Simulation summary

formula	space group	system	theory	remark	result	observed
3R-molybdenum disulfide	R3m	2D slab, 3-layer slab	LDA	-	calculated direct gap E_g,dir 1.577 eV	-
Pb4SnS3Te2	I4mm	(010) surface, 9.3 Å film	r2SCAN	-	mean nearest-neighbour distance 2.857 Å; slab thickness d between the centres of the outermost atoms 6.492 Å; shortest nearest-neighbor distance 2.699 Å	-
tetragonal lithium titanium oxide LiTiO2	P4/mmm	hydrogen atom occupying an oxygen lattice site (next to 4 Li and 2 Ti), substituted fraction x = 1/16	PBEsol	doubtful: it includes the strain energy of another functional's geometry	substitutional energy 5.18 eV	-
orthorhombic ordered Ge0.375Si0.625	Amm2	-	r2SCAN	-	volume per atom 21.0 Å3/atom	-
hexagonal rhodium aluminum oxide RhAlO3	P6_3/mmc	nitrogen atom occupying an oxygen lattice site (4-fold site), x_N = 16.7%	PBE	doubtful: the moment doesn't fit the electron count, so bands are partly filled on this k-mesh	total magnetization of the cell 0.820 μ_B; maximum local spin moment 0.485 μ_B	-
monoclinic ordered Ge0.5Sn2Si0.5N4	Pm	-	MACE-MPA-0 (machine-learned potential)	-	aggregate compressional wave velocity V_P 5.954 km/s; polycrystalline shear wave velocity 2.677 km/s; θ_D from the mean sound velocity 363.3 K	-
orthorhombic tridymite (silica)	C222_1	(110) facet, 13.2 Å thin film	PBEsol+D3	-	ionization potential 6.16 eV	SiO2 (amorphous): ionisation energy = 9.4 eV
trigonal Al6C3SeS2(10-10) surface	P31m	10.4 Å thin film	HSEsol	-	ionization potential 5.30 eV	-